According to rSCAN, a neutral Ga interstitial in GaAl2As3 in P3m1 (24-atom cell, from the pure elements) (remark: doubtful: it includes the strain energy of another functional's geometry) has a formation energy of 3.38 eV. According to PBE+D3, a neutral antimony vacancy defect (next to 2 Se and 4 Te) in Sb4SeTe5 in P-1 (30-site supercell, all Δμ = 0 relative to the elemental phases) (remark: doubtful: it includes the strain energy of another functional's geometry) has a formation energy of 1.40 eV. At the GGA-PBEsol level, the neutral hydrogen interstitial in VNbCN in P3m1 (-1.5% biaxial (0001) strain, 36-atom supercell, elemental reference states) shows a formation energy of 1.10 eV. At the GGA-PBEsol level, neutral boron on the copper site in chalcopyrite CuBS2 (32-site supercell, all Δμ = 0 relative to the elemental phases) shows a formation energy of 4.07 eV. According to WC, a neutral tin vacancy defect in C15b Laves phase MgCu4Sn (24-site supercell, all Δμ = 0 relative to the elemental phases) (remark: doubtful: it includes the strain energy of another functional's geometry) has a formation energy of 2.61 eV. According to r2SCAN+rVV10, a neutral Al-on-Ru antisite in RuNiAl2 in Fm-3m (32-atom cell, from the pure elements) has a formation energy of 2.06 eV. According to DFT-LDA, the neutral hydrogen interstitial in Sn2Si4C5Ge in P3m1 (36-site supercell, all Δμ = 0 relative to the elemental phases) (remark: doubtful: it includes the strain energy of another functional's geometry) has a formation energy of 0.26 eV. According to r²SCAN, neutral scandium on the indium site (site 2 of 2) in YSc5In2N8 in R3m (48-site supercell, all Δμ = 0 relative to the elemental phases) has a formation energy of -4.48 eV. At the optB88-vdW level, neutral hafnium on the titanium site (site 1 of 2) in HfZrTi2O8 in P2 (24-site supercell, all Δμ = 0 relative to the elemental phases) (remark: doubtful: it includes the strain energy of another functional's geometry) shows a formation energy of -0.85 eV. According to PET-MAD-S 1.6 (machine-learned potential), a neutral carbon vacancy defect (4-fold site) in WSiC2 in R3m (28-site supercell, all Δμ = 0 relative to the elemental phases) has a formation energy of 0.59 eV. According to r²SCAN, a neutral magnesium vacancy defect (site 6 of 7) in Mg14SiBi in Amm2 (32-site supercell, all Δμ = 0 relative to the elemental phases) (remark: doubtful: it includes the strain energy of another functional's geometry) has a formation energy of 0.25 eV. At the r²SCAN level, a neutral O vacancy in akimotoite (MgSiO3) in R-3 (40-atom cell, from the pure elements) shows a formation energy of 7.04 eV. At the r²SCAN level, a neutral scandium vacancy defect in Sc2InN3 in P-3m1 (biaxially strained by +3% in the (0001) plane ({111} in cubic notation), cell of 24 atoms, elemental reference states) shows a formation energy of 10.01 eV. According to DFT-LDA, a neutral nitrogen vacancy defect (next to 3 Ge and 1 Si) in Ge5SiN8 in F-43m (28-site supercell, all Δμ = 0 relative to the elemental phases) (remark: doubtful: it includes the strain energy of another functional's geometry) has a formation energy of 3.76 eV. According to TPSS, a neutral tungsten vacancy defect (site 2 of 2) in W3MoS8 in P-6m2 (36-site supercell, all Δμ = 0 relative to the elemental phases) (remark: doubtful: it includes the strain energy of another functional's geometry) has a formation energy of 5.76 eV.